First-principles data

Pnma CoB(001) on P-3m1 ZrSe2(0001) was studied in r2SCAN+rVV10 (remark: this method failed a lab check: work of separation), where its work of interfacial separation equals 0.94 J/m².